Simulation summary

Q: What does WC give for sphalerite-type cadmium telluride (+1% (111) biaxial strain)?
A: The energy relative to the unstrained structure is 1.390 meV atom⁻¹ and the average in-plane stress (σ<sub>xx</sub> + σ<sub>yy</sub>)/2 (tensile > 0) is 0.727 GPa.

Q: What does rVV10 give for hafnium ruthenium iodide (HfRuI<sub>6</sub>) (P-31m) ((0001) in-plane biaxial strain of +1.5%, no out-of-plane cell relaxation)?
A: The energy relative to the unstrained structure is 1.658 meV atom⁻¹ and the average in-plane stress (σ<sub>xx</sub> + σ<sub>yy</sub>)/2 (tensile > 0) is 0.468 GPa.

Task: estimate the DFT-r2SCAN result for GaAl3BAs5 (R3m) (-2.25% biaxial strain in the (0001) plane, other dimensions held).
Answer: energy relative to the unstrained structure 13.56 meV atom⁻¹ and average in-plane stress (σ<sub>xx</sub> + σ<sub>yy</sub>)/2 (tensile > 0) -4.802 GPa

Task: estimate the SCAN+rVV10 result for half-Heusler LiZnAs (F-43m) (+2% uniaxial strain along [110]).
Answer: energy relative to the unstrained structure 2.303 meV atom⁻¹ and uniaxial normal stress (compression negative) 2.260 GPa

Q: What does PET-OMAD-S (machine-learned potential) give for NbPt<sub>2</sub> intermetallic (Immm) ([100], [001] shear strain component = +4.5%)?
A: The energy relative to the unstrained structure is 7.319 meV atom⁻¹ and the shearing stress is 3.316 GPa.

Task: estimate the DFT-r2SCAN result for CuAg<sub>2</sub>C<sub>3</sub>N<sub>3</sub>S<sub>3</sub> (Cm) (+3.6% (001) biaxial strain).
Answer: energy relative to the unstrained structure 6.818 meV atom⁻¹ and average in-plane stress (σ<sub>xx</sub> + σ<sub>yy</sub>)/2 (tensile > 0) 1.418 GPa

Q: What does PET-OMat-S+D3(BJ) (machine-learned potential) give for Ca<sub>2</sub>Y<sub>2</sub>AgAuTe<sub>6</sub> (Amm2) (-2% (001) biaxial strain)?
A: The energy relative to the unstrained structure is 5.325 meV atom⁻¹ and the average in-plane stress (σ<sub>xx</sub> + σ<sub>yy</sub>)/2 (tensile > 0) is -1.552 GPa.

Q: What does GAM give for Hg<sub>3</sub>ZnSeTe<sub>3</sub> (Pmm2) ((001) in-plane biaxial strain of +2.4%, no out-of-plane cell relaxation)?
A: The energy relative to the unstrained structure is 6.959 meV atom⁻¹ and the average in-plane stress (σ<sub>xx</sub> + σ<sub>yy</sub>)/2 (tensile > 0) is 1.374 GPa.

Q: What does rVV10 give for ZrSHCl (R3m) (+2.4% uniaxial deformation along [1-100])?
A: The energy relative to the unstrained structure is 4.363 meV atom⁻¹ and the uniaxial normal stress (compression negative) is 3.304 GPa.

Q: What does GFN1-xTB (tight binding) give for SiGe (Amm2) ([100], [001] shear strain component = +3%)?
A: The energy relative to the unstrained structure is 3.125 meV atom⁻¹ and the shearing stress is 1.443 GPa.

Q: What does WC give for magnesium zinc oxide (MgZn<sub>3</sub>O<sub>4</sub>) (P-43m) (-3% uniaxial deformation along [001])?
A: The energy relative to the unstrained structure is 1.558 meV atom⁻¹ and the uniaxial normal stress (compression negative) is -0.996 GPa.

Q: What does DFT (LDA) give for La2SeF2Cl2 (R-3m) (+2.4% uniaxial strain along [1-100], other dimensions held)?
A: The energy relative to the unstrained structure is 5.379 meV atom⁻¹ and the uniaxial normal stress (compression negative) is 3.252 GPa.